[HSEsol] CdHg₅STe₅ in Cm, #8: calculated gap between the highest occupied and lowest unoccupied levels = 0.026 eV
[rVV10] S₈SnTi₂Zr in P3m1, #156, neutral Ti vacancy (V_{Ti}) (site 2 of 2), 36-atom cell, chemical potentials of the pure elements: defect formation energy = 4.74 eV
[r2SCAN meta-GGA] Co₂Ni₈Zn in C2/m, #12: electronic density of states near the Fermi level (within about 0.4 eV) = 0.926 states/eV per atom, spin polarization ratio near the Fermi energy = -67.57 %, arithmetic mean of the Voigt and Reuss shear moduli = 96.56 GPa, VRH-averaged elastic modulus E = 250.8 GPa, largest on-site spin moment = 2.014 μ_B, polycrystalline Poisson's ratio ν (Hill average) = 0.299
[r2SCAN meta-GGA] Au₂Pd₆Zr(100) surface in C2/m, #12, 4.2 Å slab: calculated bandgap energy = 0.00 eV
[HSE06+D3] Sc2O2ClBr in Pmm2, sheet, 3 layers: calculated minimum vertical band gap = 4.825 eV
[rSCAN] ordered W₁.₅Mo₁.₅Al in R32, #155, neutral Mo vacancy (V_{Mo}), 32-atom simulation cell: electronic density of states near the Fermi level (within about 0.4 eV) = 0.476 states/eV per atom
[MS0] LiNbTe₂ in P6₃/mmc, #194, neutral Li on the Nb site (Li_{Nb}), 32-atom simulation cell: calculated gap between the highest occupied and lowest unoccupied levels = 0.000 eV
[DFT-LDA] VW(101) surface in P4/nmm, #129, 8.2 Å slab: calculated bandgap energy = 0.00 eV
[r2SCAN meta-GGA] IrLaZn₁₁ in P1̄, #2, neutral Zn vacancy (V_{Zn}) (next to 1 Ir, 1 La and 12 Zn), 26-atom cell, chemical potentials of the pure elements: defect formation energy = 1.05 eV
[r2SCAN meta-GGA] Se₃TaTl(010) surface in Pnma, #62, 3.6 Å slab: γ_surf = 0.21 J m-2
[r2SCAN meta-GGA] C₂Mo₃N₂Nb in P6̄m2, #187, neutral N vacancy (V_{N}), 32-atom cell, chemical potentials of the pure elements: defect formation energy = 3.24 eV
[DFT (PBEsol)] rock-salt CrN, Na dopant on a Cr site (Na_{Cr}), sublattice concentration 1/16 (remark: not the ground state): lattice parameter a = 4.068 Å, ⟨d_NN⟩ (dopant site, 6-fold coordination) = 2.131 Å, ΔV_atom/V_atom = 0.746 %
[DFT (PBEsol)] C₂Ga₂MnV₃ in P3m1, #156, Pb dopant on a Ga site (Pb_{Ga}) (next to 6 Ga and 6 V), Pb doping level: 25%: spin polarization ratio near the Fermi energy = 5.34 %
[r2SCAN meta-GGA] InPd₂Sb(001) surface in P2₁/c, #14, 15.4 Å slab: WF = 4.43 eV
[HSE06 hybrid DFT] ordered Cs₂SeTe₀.₅S₁.₅ in P1, #1: energy of mixing ΔE_mix (reference states: Cs₂SeS₂ and Cs₂SeTe₂, both in space group Cmc21) = 13.20 meV per atom
[PET-MAD-S 1.6 (machine-learned potential)] Mo₆NbTaTi in Fmm2, #42, Zr dopant on a Nb site (Zr_{Nb}), sublattice concentration 1/4: substitution energy = 0.49 eV